DFT results

Pt (Fm-3m), step along [010] on the (100) surface, unreconstructed, one layer high; DFT (PBEsol) (remark: the same calculation in r2SCAN+rVV10 missed its lab check; not converged with the slab's thickness or the k-mesh; sensitive to numerical error, as the lowest step costs so little); step energy per unit length normalized to that of the step along [011] 4.49